Formula & Case & Functional & Remark & lg(k$_{des}$/s⁻¹) at T = 200 °C & lg(k$_{des}$/s⁻¹) at T = 300 °C & lg(k$_{des}$/s⁻¹) at T = 400 °C \\
\hline
CH$_2$CHCCH_ads on molybdenum (111) & - & detailed balance with unit sticking on optB88-vdW//rev-vdW-DF2 & the same calculation in rev-vdW-DF2 missed its lab check on binding energies & -21.8 & -14.6 & -9.7 \\
SiClF3 adsorbed on Si-terminated C54-TiSi2(111) & - & detailed balance with unit sticking on optB88-vdW//rev-vdW-DF2 & the same calculation in rev-vdW-DF2 missed its lab check on binding energies & 12.6 & 13.0 & 13.3 \\
AlI adsorbate on the Al/Rh-terminated RhAl(110) facet & - & detailed balance with unit sticking on optB88-vdW//rev-vdW-DF2 & the same calculation in rev-vdW-DF2 missed its lab check on binding energies & -15.3 & -9.8 & -6.0 \\
CH$_3$NH$_2$ adsorbate on the Co/Si-terminated CoSi(100) facet & - & detailed balance with unit sticking on RPBE//rev-vdW-DF2 & the same calculation in rev-vdW-DF2 missed its lab check on binding energies & 9.0 & 10.3 & 11.2 \\
RhF$_3$ on MnP-type RhSi(011), Si-terminated, in the b < a < c axis setting & - & detailed balance with unit sticking on rev-vdW-DF2 & this method missed its lab check on binding energies & -36.5 & -27.0 & -20.4 \\
cyclo[C(CH2CH3)CH2CH2CH2CH] adsorbed on Co(0001) & - & detailed balance with unit sticking on rev-vdW-DF2 & this method missed its lab check on binding energies & 6.1 & 8.2 & 9.7 \\
C$_2$H$_6$ adsorbed at the (011) face of IrSi with Si termination (axis convention b < a < c) & - & detailed balance with unit sticking on r²SCAN+rVV10//rev-vdW-DF2 & the same calculation in rev-vdW-DF2 missed its lab check on binding energies & 11.1 & 11.5 & 11.7 \\
H2O adsorbed on Si-terminated CoSi2(111) & - & detailed balance with unit sticking on optB88-vdW//rev-vdW-DF2 & the same calculation in rev-vdW-DF2 missed its lab check on binding energies & 12.3 & 12.7 & 12.9 \\
SiF3N(CH3)2 adsorbed on Si-terminated hexagonal MoSi2(10-11) & - & detailed balance with unit sticking on r²SCAN+rVV10//rev-vdW-DF2 & the same calculation in rev-vdW-DF2 missed its lab check on binding energies & 11.7 & 12.6 & 13.1 \\
CH$_2$NH_ads on nickel (111) & - & detailed balance with unit sticking on optB88-vdW//rev-vdW-DF2 & the same calculation in rev-vdW-DF2 missed its lab check on binding energies & 4.8 & 7.0 & 8.5 \\
CH2NH adsorbed on Al-terminated Al3Ta(110) & - & detailed balance with unit sticking on optB88-vdW//rev-vdW-DF2 & the same calculation in rev-vdW-DF2 missed its lab check on binding energies & 1.8 & 4.6 & 6.5 \\
MoO$_2$Br$_2$ adsorbed on the Si-terminated Mo$_3$Si(110) surface & - & detailed balance with unit sticking on rev-vdW-DF2 & this method missed its lab check on binding energies & -16.5 & -10.4 & -6.2 \\
CH$_3$I adsorbed on the Si-terminated NiSi$_2$(111) surface & - & detailed balance with unit sticking on r²SCAN+rVV10//rev-vdW-DF2 & the same calculation in rev-vdW-DF2 missed its lab check on binding energies & 11.2 & 11.7 & 12.1 \\
adsorbed (CH3)2NNH2 on Ir(111) & - & detailed balance with unit sticking on r²SCAN+rVV10//rev-vdW-DF2 & the same calculation in rev-vdW-DF2 missed its lab check on binding energies & -4.1 & -0.2 & 2.4 \\
AlH$_3$(N(CH$_3$)$_3$) adsorbed on Al/Co-terminated CoAl(110) & - & detailed balance with unit sticking on r²SCAN+rVV10//rev-vdW-DF2 & the same calculation in rev-vdW-DF2 missed its lab check on binding energies; the slab's lower magnetic state isn't used & -24.0 & -16.8 & -11.9 \\
CH$_2$CHCHCH$_2$_ads on ruthenium (10-11) & - & detailed balance with unit sticking on optB88-vdW//rev-vdW-DF2 & the same calculation in rev-vdW-DF2 missed its lab check on binding energies & -8.9 & -4.1 & -0.8 \\
CH3 adsorbed on Hf/N-terminated HfN(100) & - & detailed balance with unit sticking on RPBE//rev-vdW-DF2 & the same calculation in rev-vdW-DF2 missed its lab check on binding energies; the program warned about an electronic state & -6.9 & -3.1 & -0.4 \\
Rh(CH2CHCH2)(CO)2 adsorbed on Rh(111) & - & detailed balance with unit sticking on rev-vdW-DF2 & this method missed its lab check on binding energies & -15.7 & -9.8 & -5.7 \\
Al(CH3CH(CH2)CH3)2I adsorbed on Al/Sc-terminated Al3Sc(111) & - & detailed balance with unit sticking on rev-vdW-DF2 & this method missed its lab check on binding energies; an adsorbate has partly split; some starts fell apart, so it may be short-lived & -2.7 & 1.0 & 3.6 \\
adsorbed [Al(CH$_3$CH(CH$_2$)CH$_3$)2(acac)] on the aluminum/iridium-terminated (110) surface of IrAl & acac: acetylacetonate & detailed balance with unit sticking on rev-vdW-DF2 & this method missed its lab check on binding energies & 0.9 & 4.6 & 7.1 \\
Al(N(CH$_3$)$_2$)I2 surface species on γ-TiAl(110) cut so that Al forms the outermost layer & - & detailed balance with unit sticking on RPBE//rev-vdW-DF2 & the same calculation in rev-vdW-DF2 missed its lab check on binding energies; some starts fell apart, so it may be short-lived & 5.3 & 7.6 & 9.2 \\
Al(dmap)(CH3)2 adsorbed on Al-terminated θ-CuAl2(001) & dmap: 1-dimethylamino-2-propoxide & detailed balance with unit sticking on optB88-vdW//rev-vdW-DF2 & the same calculation in rev-vdW-DF2 missed its lab check on binding energies & 0.6 & 3.7 & 5.8 \\
AlH2F adsorbed on Al/Ni-terminated NiAl(110) & - & detailed balance with unit sticking on RPBE//rev-vdW-DF2 & the same calculation in rev-vdW-DF2 missed its lab check on binding energies & 2.8 & 5.3 & 7.0 \\
WBr5 adsorbed on Si-terminated tetragonal WSi2(112) & - & detailed balance with unit sticking on r²SCAN+rVV10//rev-vdW-DF2 & the same calculation in rev-vdW-DF2 missed its lab check on binding energies & -20.8 & -14.1 & -9.3 \\
SiH(CH$_3$)$_3$_ads on copper (111) & - & detailed balance with unit sticking on rev-vdW-DF2 & this method missed its lab check on binding energies & 10.0 & 10.9 & 11.4 \\
C2H2 adsorbed on N/Ti-terminated TiN(100) & - & detailed balance with unit sticking on rev-vdW-DF2 & this method missed its lab check on binding energies & 9.9 & 11.1 & 11.9 \\
atomic I adsorbed on Sc/Si-terminated ScSi(010) (axes c < a < b) & - & detailed balance with unit sticking on RPBE//rev-vdW-DF2 & the same calculation in rev-vdW-DF2 missed its lab check on binding energies; the program warned about an electronic state & -22.4 & -16.1 & -11.7 \\
NHNH bound to the (001) face of β-Mo$_2$N terminated by both molybdenum and nitrogen & - & detailed balance with unit sticking on rev-vdW-DF2 & this method missed its lab check on binding energies & -20.1 & -13.5 & -8.9 \\
CH$_3$OH adsorbed on the Al-terminated Al$_3$Ti(110) surface & - & detailed balance with unit sticking on rev-vdW-DF2 & this method missed its lab check on binding energies & 9.3 & 10.4 & 11.1 \\
ring-closed CH(SiI$_3$)CHCHCHCH adsorbed on the silicon-terminated (10-12) face of NbSi$_2$ & - & detailed balance with unit sticking on rev-vdW-DF2 & this method missed its lab check on binding energies & 3.8 & 6.6 & 8.6 \\
SiF$_4$ adsorbate on Ni-terminated δ-Ni$_2$Si(100) (lattice axes b < a < c) & - & detailed balance with unit sticking on r²SCAN+rVV10//rev-vdW-DF2 & the same calculation in rev-vdW-DF2 missed its lab check on binding energies & 11.2 & 11.7 & 12.0 \\
HCl_ads on tungsten (110) & - & detailed balance with unit sticking on optB88-vdW//rev-vdW-DF2 & the same calculation in rev-vdW-DF2 missed its lab check on binding energies & 10.8 & 11.3 & 11.7 \\